compound; case; theory; remark; result
bare TiN(100); "reaction [C8H17S]* + Mo(CO)6 → [C8H17S]Mo(CO)5* + CO at a full inhibitor layer of 1-octanethiol (bound by OctSH → C8H17S* + ½ H2; 5.6 per nm²), 1.78 nm² cell, gas at 10 Pa"; transition-state theory on rev-vdW-DF2//r2SCAN+rVV10; "not checked against measurements; from a constrained structure, not a true saddle; with estimated vibrations"; log10 of the rate constant of the reaction from the adsorbed state in s⁻¹ (250 °C) -83.0
clean a-HfO2 surface; "tricarbonyl(trimethylenemethane)ruthenium adsorbed on a full inhibitor layer of (dimethylamino)trimethylsilane (bound by SiMe3(NMe2) → SiC3H9* + C2H6N*; 0.8 per nm²), 1.19 nm² cell"; transition-state theory on rev-vdW-DF2//r2SCAN+rVV10; "not checked against measurements; one patch of a glass that a learned potential made; with estimated vibrations"; "Arrhenius activation energy of molecular desorption (250 °C) 0.81 eV; log10 of the rate constant of molecular desorption in s⁻¹ (150 °C) 8.2; log10 of the rate constant of molecular desorption in s⁻¹ (250 °C) 10.0; log10 of the rate constant of molecular desorption in s⁻¹ (350 °C) 11.3"
bare Cu(111); "reaction [C6H5N]H* + Cu(hfac)2 → [C6H5N]Cu(hfac)* + Hhfac (Cu(hfac)2 = bis(hexafluoroacetylacetonato)copper) at a full inhibitor layer of aniline (bound by aniline → C6H6N* + ½ H2; 5.4 per nm²), 1.48 nm² cell, gas at 10 Pa"; transition-state theory on r2SCAN+rVV10; "not checked against measurements; a lower path may exist; crowded by its periodic images; from a constrained structure, not a true saddle; with estimated vibrations"; "Arrhenius activation energy of the reaction from the adsorbed state (250 °C) 5.79 eV; log10 of the prefactor of the reaction from the adsorbed state in s⁻¹ (250 °C) 14.0; log10 of the rate constant of the reaction from the adsorbed state in s⁻¹ (250 °C) -41.8"
W(110)-(2×1)-O (0.5 ML, threefold hollow sites); "reaction MoCl5 → MoCl4* + Cl* at a full inhibitor layer of (dimethylamino)trimethylsilane (bound by SiMe3(NMe2) → SiC3H9* + C2H6N*; 1.2 per nm²), 1.70 nm² cell"; optB88-vdW//r2SCAN+rVV10; not checked against measurements; transition-state energy (relative to the separated reactants) -1.14 eV